Simulation summary

r2SCAN-D4//ωB97X-D3(BJ) run on gas-phase dissociative electron attachment e⁻ + Ni(vtms)(CO)2 → Ni(vtms)(CO)⁻ + CO, vtms: vinyltrimethylsilane (remark: not checked against measurements; the double hybrid and the other functionals disagree) finished: thermochemical threshold at 0 K = 1.01 eV
CCSD(T)//ωB97X-D3(BJ) run on the gas-phase dissociative ionization e⁻ + CF3CF2CH3 → CH3CF2CF2⁺ + F + 2 e⁻, parent molecule: 1,1,1,2,2-pentafluoropropane finished: thermochemical threshold at 0 K = 13.98 eV
CCSD(T)//ωB97X-D3(BJ) run on Cu–I bond scission on electron attachment to gas-phase CuI giving Cu⁻ and neutral I (remark: not checked against measurements; includes a large, rough spin-orbit shift) finished: thermochemical threshold at 0 K = 1.55 eV
B2GP-PLYP-D3(BJ)//ωB97X-D3(BJ) run on gas-phase dissociative electron attachment e⁻ + GaHMe2 → GaMe2 + H⁻ (remark: not checked against measurements) finished: thermochemical threshold at 0 K = 2.84 eV